Calculated properties

(001) PdRuSi2 surface (space group No. 4), 4.7 Å film / optB86b-vdW (remark: doubtful: it includes the strain energy of another functional's geometry) / specific surface energy: 1.48 J m⁻²
(110) TaVC2 surface (space group No. 123), 10.8 Å film / PBEsol / specific surface energy: 1.66 J m⁻²
(010) AlGaSe3 surface (space group No. 9), 10.3 Å film / PET-OMat-S (machine-learned potential) / specific surface energy: 0.32 J m⁻²
(100) monoclinic NiNaO2 surface, 10.0 Å film / PBEsol / specific surface energy: 0.99 J m⁻²